With PBEsol, we obtain for monoclinic HfZrCN (space group P2_1/m, #11) an atomic volume of 12.1 A^3/atom.